When PH₃ on unpassivated RuO₂(110) (coverage 0.85 per nm², intact) is calculated with r2SCAN+rVV10 (remark: the slab's magnetism is unchecked; the slab's magnetism is probably much exaggerated; at best metastable, as a reacted form is lower in r2SCAN+rVV10), the shortest bond length between an P atom of the adsorbate and an Ru atom of the surface is 2.37 Å and the largest change in P-H bond length on adsorption is -0.011 Å.